Simulation summary

| Crystal | Space group | Functional | Remark | Energy relative to the composition-weighted average of Be<sub>2</sub>CdSe<sub>3</sub> and Mg<sub>2</sub>CdSe<sub>3</sub> in their Cc forms [meV atom⁻¹] |
|---|---|---|---|---|
| MgBe3Cd2Se6 | P1 | SCAN | doubtful: it includes the strain energy of another functional's geometry | 21.26 |